With r²SCAN, we obtain for the (Ga_Si–Au_Si) defect complex in diamond cubic silicon (Fd-3m, cubic) (charge state -2) (remark: such values missed their lab check; one k-point can split like atoms by about 0.3 eV; the frozen core may make Si's shifts 10 to 20% too large) a Si 2p ΔBE (initial state, defective minus perfect crystal, 3-atom average at 4.9 Å from the defect center) of -0.36 eV. Calculations on Hg_Ge in rutile germanium dioxide (charge -1, spin 1/2, about D2h symmetry, nucleus: Ge with 6 O at 1.85 to 1.90 Å, 3.45 Å from the atom with the most spin, mean of 4 alike) with HSE06 yield an e²qQ/h of ⁷³Ge of 11.8 MHz, an asymmetry of the EFG tensor of 0.61, a Voronoi atomic spin population ρ of 0.000 electrons, a s contribution to the site's PAW-sphere spin magnetisation of -0.001 electrons and a d-projected spin magnetization within the atom's PAW sphere of 0.001 electrons. Calculations on Nb solute atom at the [001] symmetric tilt Σ5 (210) grain boundary in face-centred cubic Cu (Cu substitutional site, 1.1 Å off the boundary plane, 1 solute/0.86 nm²) with r²SCAN (remark: this method missed its lab check) yield a solute binding energy relative to a substitutional site in bulk Cu, negative if bound of -0.02 eV. With RPBE on r2SCAN geometries, we obtain for dissolved Re in zirconium carbide (Fm-3m, cubic) (element-rich limits at μ_i = μ_i(pure element) or where a vacancy formation energy reaches zero, other compounds neglected) (remark: not checked against measurements) an equilibrium interstitial diffusion activation energy Q in the Zr-rich limit, measured from its lowest-energy site of 6.92 eV and an equilibrium interstitial diffusion activation energy Q in the C-rich limit, measured from its lowest-energy site of 7.79 eV. Calculations on an O atom (bonded to 3 Ga; 3.15 Å from the defect) at an O vacancy holding two H (charge +2; as one H on metal and a hydroxyl; the missing O was bonded to 3 Ga; nearest metals Ga at 1.8 Å, Ga at 1.9 Å, Ga at 2.3 Å, Ga at 3.0 Å and Ga at 3.7 Å) in a-Ga2O3 with r²SCAN (remark: such values missed their lab check; a learned potential made the glass) yield a C_Q(¹⁷O) of 4.61 MHz and an asymmetry η_Q of the quadrupole coupling tensor of 0.60. Calculations on a supported Sn_4 cluster on 1L SnS2 (1T polytype) (lowest-energy structure found, unreacted with the surface) with HSE06+D3(BJ)//r2SCAN+rVV10 (remark: the same calculation in r2SCAN+rVV10 missed its lab check; the program warned about an electronic state) yield an average adatom–adatom binding energy per atom of the cluster, isolated-adatom reference (positive = attractive) of 0.52 eV, a per-atom atomisation energy of the adsorbed cluster into gas-phase atoms, leaving the clean slab of 2.81 eV and a binding energy relative to separate adsorbed clusters of 2 and 2 atoms (positive if bound) of 1.54 eV. Calculations on an O atom (neighbours Ga at 1.77 Å (which has 4 O), Ga at 1.82 Å (3 O); 2.96 Å from the defect) at an O vacancy (charge 0; the missing O was bonded to 3 Ga; nearest metals Ga at 1.5 Å, Ga at 1.5 Å, Ga at 3.4 Å, Ga at 3.7 Å and Ga at 3.7 Å) in amorphous indium gallium oxide with an atomic In:Ga ratio of 1:5 with HSE06 ΔSCF on r2SCAN geometries (remark: not checked against measurements; a learned potential made the glass; includes a lasting rearrangement of the glass) yield a ΔBE(O 1s) relative to the O mean in the defect-free film of -1.47 eV. With HSE06, we obtain for Cl on N's site beside Cl on N's site in free-standing monolayer h-BN (remark: the conduction band edge is a weakly bound state; such values missed their lab check) a (+/0) defect level below the bottom of the conduction band of 5.75 eV. Calculations on perovskite SrZrO3 with 2 Y for Sr and 1 Sr vacancy in 8 formula units (lowest arrangement found, stress-free, space group Pm) with r2SCAN+rVV10 (remark: not checked against measurements) yield an effective coordination number of Sr of 7.2, a maximum Sr displacement from the ideal position of 0.29 angstrom, an average length of the bonds to zirconium of 2.096 angstrom, a smallest nearest-neighbor distance around Zr of 2.025 angstrom, an effective coordination number of Zr of 5.9 and a maximum Zr displacement from the ideal position of 0.10 angstrom. With r2SCAN+rVV10, we obtain for layered hexagonal (held flat) ZnO with Na on 16.7% of the cation sites and Y on 16.7% of the cation sites (stress-free, one quasi-random Zn32Na8Y8O48 cell) a unit-cell volume per cation site of 24.69 Å³ and a c/a lattice parameter ratio of 1.280. Calculations on an O atom (bonded to 3 In and 1 Ga; 3.70 Å from the defect) at an O vacancy holding one H (charge -1; as H on metal; the missing O was bonded to 3 In and 1 Zn; nearest metals In at 1.9 Å, Zn at 2.2 Å, In at 2.3 Å, In at 2.5 Å and Ga at 3.2 Å) in amorphous mixed oxide of indium, gallium and zinc in the atomic proportions 4:1:1 with r²SCAN (remark: not checked against measurements; a learned potential made the glass; it may ionize in a larger cell; metals trap two of the electrons, and in HSE06 such forms are almost never as stable as charge +1; without the cell's charged background, about 0.2 eV higher per unit of positive charge; with the core hole its sign may differ) yield an initial-state ΔBE(O 1s) vs. the O mean in the defect-free film of 0.20 eV and an initial-state O 1s core-level shift (CLS) from the same atom's binding energy in the pristine structure of -0.22 eV. With ωB97X-D3(BJ), we obtain for the product complex of the gas-phase protolysis Ir(NH2)F5 + NH3 → Ir(NH2)2F4 + HF (quartet) a r(H–F) for the bond made in the reaction of 0.96 angstrom and a H-F MBO (bond formed on reaction) of 0.88. Calculations on a free-standing (0001) film of 7 cation layers cut from α (corundum, R-3c) Al2O3 (indexed on a 4.8 × 4.8 × 13.0 Å cell, 2×2 cell, bare, doped with 2 N for O and 1 O vacancy per 78 Å² cell, dopants in the middle layers) with r2SCAN+rVV10 (remark: not checked against measurements; the k-mesh can miss a band edge) yield an average ionization potential of the two surfaces of 5.22 eV, an E_ea averaged over the two sides of 2.17 eV and a calculated E_g (counting any surface states) of 3.06 eV. With rev-vdW-DF2, we obtain for the reaction cyclo[CCH2CHCHCHCH2CH2CH]* → cyclo[CCHCH2CH2CHCHCHCH]* + H* on Al/Cu-terminated θ-CuAl2(101) (remark: not checked against measurements) a ΔE_r (each adsorbed species calculated separately) of 0.24 eV. Calculations on the (Ti_Si–P_Si) defect complex in beta-silicon nitride (charge -2, spin 1/2, about C1 symmetry, nucleus: Si with 4 N at 1.67 to 1.75 Å, 3.1 Å from the atom with the most spin) with r2SCAN on HSE06 geometries (remark: the isotropic part lacks core polarization) yield an isotropic ²⁹Si hyperfine parameter A_iso of -17.7 MHz and an anisotropic part b of the silicon-29 hyperfine interaction (where A∥ = a + 2b) of -1.11 MHz. Calculations on the (La_Hf–Al_Zr) defect complex in ordered Hf0.5Zr0.5O2 (Pc, monoclinic) (polar orthorhombic phase, Hf and Zr in alternate (001) planes, charge -1, spin 1/2, about C1 symmetry, nucleus: Al with 5 O at 1.84 to 1.99 Å, part of the defect, 1.88 Å from the atom with the most spin) with HSE06 (remark: this charge is never the stable one) yield a ²⁷Al nuclear quadrupole coupling constant (NQCC) of 3.78 MHz, an asymmetry of the EFG tensor of 0.66, a Voronoi atomic spin population ρ of -0.005 electrons, a s contribution to the site's PAW-sphere spin magnetisation of -0.001 electrons, a local p-channel spin population (PAW-sphere projection) of -0.002 electrons and a d-projected spin magnetization within the atom's PAW sphere of -0.001 electrons. Calculations on Si substituting for one N atom in the outermost layer of the TiN(100) surface (Si shifts off the site during geometry optimization) with RPBE on rescaled rev-vdW-DF2 geometries (remark: the same calculation in rev-vdW-DF2 missed its lab check on pure metals) yield a replacement energy of N by Si, with solid Si as the Si source and gaseous NH3 minus 3/2 H2 as the N reservoir of 1.22 eV. With PBEsol, we obtain for the band of the antisymmetric Si-Cl stretch of Cl bonded to Si (2 modes per cell) at the reacting site after the step O-H* + O-Si(SiCl3)Cl2* → (O)2Si(SiCl3)Cl* + HCl (earlier: Si2Cl6 binds at O-H and loses Cl as HCl; SiCl3 = trichlorosilyl) on amorphous InGaZnO4 with 6.9 OH per nm² (1.2 nm² cell) (remark: one small patch, and a learned potential made the glass; another conformer than in r2SCAN+rVV10; the product may have lower forms) a mean length of the bonds involved in the stretch of 2.054 angstrom. With r²SCAN, we obtain for polar orthorhombic HfO2 whose cation sites are 6.25% Al and 6.25% Gd, with 3.12% of the O sites vacant to compensate (0 GPa, one Hf28Al2Gd2O62 quasirandom supercell, spatially uniform +P to −P switching, cross-plane oxygen motion through Pbcm) (remark: the same calculation in r2SCAN+rVV10 missed its lab check; the polar phase is strongly distorted; real films switch at far lower fields) an intrinsic switching field from the maximum slope of the energy path, forward of 16.4 MV/cm and an intrinsic E_c from the steepest slope of the path (backward) of 15.1 MV/cm. With r2SCAN+rVV10, we obtain for bare m-ZrO2(-111) with adsorbed SF4 (coverage 0.75 per nm², reacted: split into SF3 (on O and Zr) and F (on Zr), 1 S-F bond opened) (remark: not checked against measurements; other products may be lower) a reactive adsorption energy E_ads vs. gas-phase adsorbate (more negative = stronger binding) of -3.04 eV. With PBEsol ΔSCF on r2SCAN+rVV10 geometries, we obtain for a Hf atom (in Cl2Hf; bonded to 2 Cl, and to 4 O of the surface) of the adsorbed product of the step O-H* + O-HfCl3* → (O)2HfCl2* + HCl (earlier: HfCl4 binds at O-H and loses Cl as HCl) on HfO2 (amorphous, 6.7 surface OH per nm²) (surface concentration Γ = 0.84 nm⁻²) (remark: not checked against measurements; one small patch, and a learned potential made the glass; the product may have lower forms; less sure for a transition metal in a compound) a XPS chemical shift of Hf 4f7/2 vs. Hf bonded to 4 Cl in HfCl4(g) of -3.24 eV. With optB88-vdW//rev-vdW-DF2, we obtain for an adlayer of OH on Al-terminated D023-ZrAl3(110) (1.47 nm² cell) (remark: not checked against measurements; the surface itself rearranges; at best metastable in rev-vdW-DF2; lies above a mixture of thinner and denser layers in rev-vdW-DF2; may be far too high, as forms that rebuild the surface were set aside) a mean formation energy per adsorbate at 18.4 per nm², against H2O(g) and H2(g) of -1.40 eV. Calculations on the C-C pair (C off-centre on a vacant Ni site) in nickel monosilicide (Pnma, orthorhombic) (MnP type structure, 96-site supercell, 3.61 Å apart, on lattice sites 2.69 Å apart, sharing no host neighbours, each C beside 4 Si and 1 Ni) with PBEsol on rescaled r2SCAN geometries (remark: not checked against measurements; may include binding to the vacancy beside C; the interaction reaches far, so further shells and periodic images may matter) yield an E_bind (> 0 attractive, < 0 repulsive) of 0.042 eV. With B2GP-PLYP-D3(BJ)//ωB97X-D3(BJ), we obtain for the gas-phase dissociative ionization e⁻ + GaCp3 → GaCp2⁺ + Cp + 2 e⁻ (remark: not checked against measurements) a thermodynamic threshold (T = 0 K) of 8.43 eV. With r²SCAN, we obtain for InP (F-43m) with Sn on 1.56% of the P sites (3.1×10²⁰ cm⁻³) (periodic array of neutral dopants, at the undoped r2SCAN+rVV10 lattice, no spin-orbit coupling) (remark: not checked against measurements; its carriers are neither clearly free nor bound; the valence band edge is ill-defined) a calculated average energy above E_v of the dopant-induced gap band in the majority-spin channel of 0.11 eV, a calculated low-energy edge of the spin-majority impurity band (IB) in the forbidden gap, measured from the VB top of -0.02 eV, a calculated majority-spin in-gap impurity band maximum above the valence band edge of 0.23 eV, an occupancy of the majority-spin in-gap impurity band of 90 %, a Sn-projected weight of the in-gap impurity band (majority spin) of 20 % and a contribution of the atoms neighboring Sn to the majority-spin in-gap impurity band of 16 %. Calculations on gaseous WCl5(NiPr2) (name: pentachloro(diisopropylamido)tungsten) with ωB97M-V//ωB97X-D3(BJ) yield an anion relaxation energy (E_relaxed − E_neutral geometry) of -0.20 eV. Calculations on the (Re_W–P_Se) defect complex in 2H-tungsten diselenide (2H polytype, at the measured lattice, charge 0, Cs symmetry, local vibrational mode: the highest of 3) with RPBE yield a harmonic frequency of 376 cm^-1. With optB88-vdW//rev-vdW-DF2, we obtain for the transfer of one hydrogen atom from CH3CH2OH* to the surface, leaving CH2CH2OH*, on Ir(111) initially covered with 1.9 EtCp groups/nm² (surface cell area 1.61 nm²) (remark: the same calculation in rev-vdW-DF2 missed its lab check on clean surfaces' barriers; it binds differently on the clean surface; the clean surface's cell may differ in width) a coverage-induced shift of the transition-state energy from its clean-surface value, both relative to the gas phase of 0.29 eV. With LAK on r2SCAN geometries, we obtain for an O atom (bonded to 2 In and 1 Ga at 1.83 to 2.13 Å) in amorphous indium gallium oxide with an atomic In:Ga ratio of 2:1 (defect-free, melt-quenched sample 6) (remark: such values missed their lab check; a learned potential made the glass) a C_Q(¹⁷O) of 4.43 MHz. With HSE06, we obtain for the (F_i–Fe_Ga) defect complex in wurtzite gallium nitride (P63mc, hexagonal) (charge -1, spin 5/2, about Cs symmetry, nucleus: N with 3 Ga at 1.94 to 1.95 Å and 1 Fe at 1.98 Å, 1.98 Å from the atom with the most spin) a ¹⁴N isotropic hyperfine coupling constant of 4.40 MHz, an axial part b of the ¹⁴N hyperfine interaction (A∥ = a_iso + 2b) of 0.70 MHz, an e²Qq/h (¹⁴N) of -1.12 MHz, an asymmetry of the EFG tensor of 0.04, a Voronoi atomic spin population ρ of 0.126 electrons and a s contribution to the site's PAW-sphere spin magnetisation of 0.008 electrons. Calculations on a Si dangling bond (backed by two Si and one Ge) near the interface of SiO2 on Si0.75Ge0.25(110) strained to Si (0.8 Å into the Si0.75Ge0.25 from interface 2, total charge 0, reaction: Si-H → bare Si + H in a nearby bond) with RPBE (remark: one path at one site in one model; the climb out of an intermediate well exceeds this barrier; more than one step, with one saddle converged; the products have a lower arrangement; the same calculation in HSE06 missed its lab check) yield a back-reaction barrier, E_b,rev of 0.52 eV. With r2SCAN + one-dimensional multiphonon theory with HSE06 coupling, we obtain for Cu_In in zinc blende indium phosphide (F-43m, cubic) (net magnetization 1 μB (q = -1), 0 μB (q = -2)) (remark: from an extrapolated curve; other routes probably dominate; such values missed their lab check badly, and real capture can be far faster) a direct non-radiative multiphonon capture cross-section for holes at 300 K, defect initially in charge state -2 of 2.1e-19 cm².